DFT results

| Crystal | System | Theory | Remark | Result |
|---|---|---|---|---|
| amorphous SiO2 bearing 4.1 silicon-bound CH3 groups per square nanometer | In atom (in C2H6In; bonded to 2 C, and to O of the surface) of reacted InMe3 (split into C2H6In (on O) and CH3 (on Si)), coverage 0.69 per nm² | r2SCAN ΔSCF on r2SCAN+rVV10 geometries | its lab check passed, but had no case like this; one small patch, and a learned potential made the glass; its calibration, in a metal, may not carry over; other products may be lower | core-level In 3d5/2 binding energy (from the vacuum level of the adsorbate-free surface, calibrated to one measured line) 450.55 eV |
| bare InP(110) | surface In atom (bonded to 3 P; 0.7 Å below the surface's top heavy atom; one of 6 alike) | HSE06 ΔSCF on r2SCAN+rVV10 geometries | its calibration, in a metal, may not carry over | core-level In 3d5/2 binding energy (from the vacuum level, calibrated to one measured line) 449.51 eV |
| bare Ge(100) in the p(2×2) buckled-dimer reconstruction | In atom (in C2H6In; bonded to 2 C, and to Ge of the surface) of reacted InMe3 (split into C2H6In (on Ge) and CH3 (on Ge)), coverage 0.78 per nm² | r2SCAN ΔSCF on r2SCAN+rVV10 geometries | its lab check passed, but had no case like this; its calibration, in a metal, may not carry over; other products may be lower | core-level In 3d5/2 binding energy (from the vacuum level of the adsorbate-free surface, calibrated to one measured line) 449.27 eV |
| bare amorphous InGaZnO4 | In atom (bonded to 3 Cl, and to 2 O of the surface) of intact adsorbed InCl3, coverage 0.86 per nm² | HSE06 ΔSCF on r2SCAN+rVV10 geometries | its lab check passed, but had no case like this; one small patch, and a learned potential made the glass; its calibration, in a metal, may not carry over | core-level In 3d5/2 binding energy (from the vacuum level of the adsorbate-free surface, calibrated to one measured line) 451.28 eV |
| clean (111) surface of rhodium | In atom (in ClIn; bonded to Cl, and to 3 Rh of the surface) of reacted InCl3 (split into ClIn (on Rh) and 2 × Cl (on Rh)), coverage 1.01 per nm² | r2SCAN ΔSCF on r2SCAN+rVV10 geometries | its lab check passed, but had no case like this; its calibration, in a metal, may not carry over; other products may be lower | core-level In 3d5/2 binding energy (from the Fermi level, calibrated to one measured line) 443.86 eV |
| bare NiSi(010), in the setting Pnma, whose b is the shortest axis | In atom (bonded to Ni of the surface) of reacted InCl3 (split into In (on Ni) and 3 × Cl (on Si)), coverage 0.89 per nm² | RPBE ΔSCF on r2SCAN+rVV10 geometries | its lab check passed, but had no case like this; the thin slab distorts; the surface is metastable, as it has a lower form; its calibration, in a metal, may not carry over; other products may be lower | core-level In 3d5/2 binding energy (from the Fermi level, calibrated to one measured line) 444.34 eV |
| (0001)-oriented wurtzite-phase ZnO, surface-hydroxylated to 5.6 bridging OH groups/nm² | In atom (in CH4InO; bonded to O and C, and to 2 O of the surface) of the adsorbed product of the step O-InMe2* + H2O → O-InMe(OH)* + CH4 (earlier: InMe3 binds at O-H and loses Me as CH4), coverage 0.92 per nm² | HSE06 ΔSCF on r2SCAN+rVV10 geometries | its lab check passed, but had no case like this; the slab has an unscreened polarization field; the slab's own field lowers the top's lines by roughly 0.2 eV against the substrate's; its calibration, in a metal, may not carry over; the product may have lower forms | core-level In 3d5/2 binding energy (from the vacuum level of the adsorbate-free surface, calibrated to one measured line) 447.88 eV |
| Ru(0001)-p(2×2)-O (θ = 1/4, hcp sites) | In atom (bonded to 3 C, and to 3 Ru of the surface) of intact adsorbed InMe3, coverage 0.99 per nm² | RPBE ΔSCF on r2SCAN+rVV10 geometries | its lab check passed, but had no case like this; its calibration, in a metal, may not carry over; at best metastable, as a reacted form is lower | core-level In 3d5/2 binding energy (from the Fermi level, calibrated to one measured line) 443.06 eV |
| Si(100)-(2×1), with one F on each dimer atom | In atom (in C2H6In; bonded to 2 C, and to F of the surface) of reacted InMe3 (split into C2H6FIn (with F from the slab, with no bond to the surface) and CH3 (on Si)), coverage 0.85 per nm² | PBEsol ΔSCF on r2SCAN+rVV10 geometries | its lab check passed, but had no case like this; its calibration, in a metal, may not carry over; other products may be lower | core-level In 3d5/2 binding energy (from the vacuum level of the adsorbate-free surface, calibrated to one measured line) 451.06 eV |
| hydroxylated (111) surface of bixbyite-type In2O3 with a bridging OH coverage of 3.4 nm⁻² | surface In atom (bonded to 5 O; 1.5 Å below the adsorbate-free surface's top heavy atom) beside the adsorbed product of the step O-H* + Hf(NEtMe)4 → O-Hf(NEtMe)3* + HNEtMe, coverage 0.56 per nm² | r2SCAN ΔSCF on r2SCAN+rVV10 geometries | its lab check passed, but had no case like this; its calibration, in a metal, may not carry over; the product may have lower forms; less sure, as electrons probably drifted into a level that the hole pulls down | core-level In 3d5/2 binding energy (from the vacuum level of the adsorbate-free surface, calibrated to one measured line) 448.63 eV |
| Si3N4(0001) (β phase, NH2: 6.0 nm⁻², NH: 6.0 nm⁻²) | In atom (in CH5InN; bonded to N and C, and to 3 N of the surface) of the adsorbed product of the step N-InMe2* + NH3 → N-InMe(NH2)* + CH4 (earlier: InMe3 binds at N-H and loses Me as CH4), coverage 0.67 per nm² | r2SCAN ΔSCF on r2SCAN+rVV10 geometries | its lab check passed, but had no case like this; its calibration, in a metal, may not carry over; the product may have lower forms | core-level In 3d5/2 binding energy (from the vacuum level of the adsorbate-free surface, calibrated to one measured line) 448.01 eV |
| pristine (0001) facet of α-phase Al2O3 | In atom (in CH3In; bonded to C, and to 3 O of the surface) of reacted InMe3 (split into CH3In (on O) and 2 × CH3 (on Al)), coverage 0.73 per nm² | HSE06 ΔSCF on r2SCAN+rVV10 geometries | its lab check passed, but had no case like this; its calibration, in a metal, may not carry over; other products may be lower | core-level In 3d5/2 binding energy (from the vacuum level of the adsorbate-free surface, calibrated to one measured line) 450.31 eV |